Computed values

Q: What does r2SCAN+D3(BJ) give for ordered Si0.5Ge0.125Sn0.375 (P3m1)?
A: The density of states N(E) averaged over approximately E_F ± 0.2 eV is 0.017 states/eV per atom.